First-principles data

When F6 Hf1 Na2 (space group C2/c) is calculated with r2SCAN, the volume is 12.0 Å³ per atom.
When Ca1 Co1 Si2 (space group Cmcm) is calculated with r2SCAN, the volume is 16.6 Å³ per atom.